Calculated properties

- Al7 Au3 Dy1 (space group R-3c): DFT-r2SCAN Dy-5d N(E<sub>F</sub>) per eV per Dy atom 0.28, Au-5d N(E<sub>F</sub>) per eV per Au atom 0.035, Al-3p N(E<sub>F</sub>) per eV per Al atom 0.16
- YCu<sub>3</sub>Zn<sub>2</sub> (space group Cmmm): DFT-r2SCAN Y-4d N(E<sub>F</sub>) per eV per Y atom 1.33, Cu-3d N(E<sub>F</sub>) per eV per Cu atom 0.12, Zn-3d N(E<sub>F</sub>) per eV per Zn atom 0.012
- EuPdIn<sub>4</sub> (space group Cmcm): DFT-r2SCAN Eu-5d N(E<sub>F</sub>) per eV per Eu atom 0.37, Eu-4f N(E<sub>F</sub>) per eV per Eu atom 0.49, Pd-4d N(E<sub>F</sub>) per eV per Pd atom 0.15, In-5s N(E<sub>F</sub>) per eV per In atom 0.065, In-5p N(E<sub>F</sub>) per eV per In atom 0.26
- Ag<sub>7</sub>Te (space group Fm-3m): DFT-r2SCAN Ag-4d N(E<sub>F</sub>) per eV per Ag atom 0.033, Te-5s N(E<sub>F</sub>) per eV per Te atom 0.047, Te-5p N(E<sub>F</sub>) per eV per Te atom 0.43
- La<sub>2</sub>AgAu<sub>4</sub>Al<sub>3</sub> (space group P-4m2): DFT-r2SCAN La-5d N(E<sub>F</sub>) per eV per La atom 0.99, La-4f N(E<sub>F</sub>) per eV per La atom 0.097, Ag-4d N(E<sub>F</sub>) per eV per Ag atom 0.073, Au-5d N(E<sub>F</sub>) per eV per Au atom 0.099, Al-3p N(E<sub>F</sub>) per eV per Al atom 0.63
- TaVMn4 (space group F-43m): DFT-r2SCAN Ta-5d N(E<sub>F</sub>) per eV per Ta atom 0.52, V-3d N(E<sub>F</sub>) per eV per V atom 0.87, Mn-3d N(E<sub>F</sub>) per eV per Mn atom 0.53
- Zr2FeIr (space group Fm-3m): DFT-r2SCAN Zr-4d N(E<sub>F</sub>) per eV per Zr atom 0.43, Fe-3d N(E<sub>F</sub>) per eV per Fe atom 0.31, Ir-5d N(E<sub>F</sub>) per eV per Ir atom 0.21
- Ba<sub>5</sub>Ag<sub>2</sub>N (space group Fmmm): r2SCAN+rVV10 Ba-5d N(E<sub>F</sub>) per eV per Ba atom 0.81, Ag-4d N(E<sub>F</sub>) per eV per Ag atom 0.023, N-2p N(E<sub>F</sub>) per eV per N atom 0.14
- LaCo<sub>2</sub>Al (space group P6<sub>3</sub>/mmc): DFT-r2SCAN La-5d N(E<sub>F</sub>) per eV per La atom 0.73, La-4f N(E<sub>F</sub>) per eV per La atom 0.059, Co-3d N(E<sub>F</sub>) per eV per Co atom 0.55, Al-3p N(E<sub>F</sub>) per eV per Al atom 0.27
- Y<sub>3</sub>Mg<sub>4</sub>Au<sub>4</sub> (space group Immm): DFT-r2SCAN Y-4d N(E<sub>F</sub>) per eV per Y atom 1.30, Au-5d N(E<sub>F</sub>) per eV per Au atom 0.065
- La<sub>3</sub>MnIn<sub>3</sub>Ge<sub>2</sub> (space group P-62m): DFT-r2SCAN Ge-4p N(E<sub>F</sub>) per eV per Ge atom 0.13
- Y<sub>3</sub>NbPd<sub>12</sub> (space group P4/mmm): DFT-r2SCAN Y-4d N(E<sub>F</sub>) per eV per Y atom 0.20, Nb-4d N(E<sub>F</sub>) per eV per Nb atom 0.44, Pd-4d N(E<sub>F</sub>) per eV per Pd atom 0.053
- ZrTi<sub>3</sub>As<sub>2</sub>P<sub>2</sub> (space group P3m1): DFT-r2SCAN Zr-4d N(E<sub>F</sub>) per eV per Zr atom 0.48, Ti-3d N(E<sub>F</sub>) per eV per Ti atom 0.70, As-4s N(E<sub>F</sub>) per eV per As atom 0.005, As-4p N(E<sub>F</sub>) per eV per As atom 0.042, P-3p N(E<sub>F</sub>) per eV per P atom 0.028
- Y<sub>2</sub>NiPt<sub>3</sub>Al<sub>2</sub> (space group P3m1): DFT-r2SCAN Y-4d N(E<sub>F</sub>) per eV per Y atom 0.62, Ni-3d N(E<sub>F</sub>) per eV per Ni atom 0.43, Pt-5d N(E<sub>F</sub>) per eV per Pt atom 0.15, Al-3p N(E<sub>F</sub>) per eV per Al atom 0.60
- Sr<sub>2</sub>ZnIn (space group P4/mmm): DFT-r2SCAN Sr-4d N(E<sub>F</sub>) per eV per Sr atom 0.57, Zn-3d N(E<sub>F</sub>) per eV per Zn atom 0.005, In-5s N(E<sub>F</sub>) per eV per In atom 0.050, In-5p N(E<sub>F</sub>) per eV per In atom 0.91
- TeSe (space group Cmcm): r2SCAN+rVV10 Te-5s N(E<sub>F</sub>) per eV per Te atom 0.039, Te-5p N(E<sub>F</sub>) per eV per Te atom 0.39, Se-4p N(E<sub>F</sub>) per eV per Se atom 0.57
- CaMg5Zn2 (space group Immm): DFT-r2SCAN Ca-3d N(E<sub>F</sub>) per eV per Ca atom 0.58, Zn-3d N(E<sub>F</sub>) per eV per Zn atom 0.003
- SrCuAlGe<sub>2</sub> (space group I-4m2): DFT-r2SCAN Sr-4d N(E<sub>F</sub>) per eV per Sr atom 0.27, Cu-3d N(E<sub>F</sub>) per eV per Cu atom 0.12, Al-3p N(E<sub>F</sub>) per eV per Al atom 0.17, Ge-4s N(E<sub>F</sub>) per eV per Ge atom 0.11, Ge-4p N(E<sub>F</sub>) per eV per Ge atom 0.26
- Nb<sub>2</sub>V<sub>4</sub>Ga<sub>3</sub>N<sub>3</sub> (space group C2/c): DFT-r2SCAN Nb-4d N(E<sub>F</sub>) per eV per Nb atom 0.56, V-3d N(E<sub>F</sub>) per eV per V atom 0.80, Ga-4s N(E<sub>F</sub>) per eV per Ga atom 0.024, Ga-4p N(E<sub>F</sub>) per eV per Ga atom 0.092, N-2p N(E<sub>F</sub>) per eV per N atom 0.087
- Pd2AuIn2 (space group Cmc21): DFT-r2SCAN Pd-4d N(E<sub>F</sub>) per eV per Pd atom 0.21, Au-5d N(E<sub>F</sub>) per eV per Au atom 0.082, In-5s N(E<sub>F</sub>) per eV per In atom 0.097, In-5p N(E<sub>F</sub>) per eV per In atom 0.34
- La<sub>4</sub>IrAg<sub>3</sub> (space group P4/mmm): DFT-r2SCAN La-5d N(E<sub>F</sub>) per eV per La atom 1.08, La-4f N(E<sub>F</sub>) per eV per La atom 0.12, Ir-5d N(E<sub>F</sub>) per eV per Ir atom 0.38, Ag-4d N(E<sub>F</sub>) per eV per Ag atom 0.078
- Ti3AlN (space group C2/m): DFT-r2SCAN Ti-3d N(E<sub>F</sub>) per eV per Ti atom 0.62, Al-3p N(E<sub>F</sub>) per eV per Al atom 0.11, N-2p N(E<sub>F</sub>) per eV per N atom 0.042
- Mg<sub>3</sub>TiPd<sub>4</sub> (space group P4/mmm): DFT-r2SCAN Ti-3d N(E<sub>F</sub>) per eV per Ti atom 1.67, Pd-4d N(E<sub>F</sub>) per eV per Pd atom 0.26
- SrY<sub>2</sub>Si<sub>6</sub> (space group P6/mmm): DFT-r2SCAN Sr-4d N(E<sub>F</sub>) per eV per Sr atom 0.31, Y-4d N(E<sub>F</sub>) per eV per Y atom 0.53, Si-3p N(E<sub>F</sub>) per eV per Si atom 0.32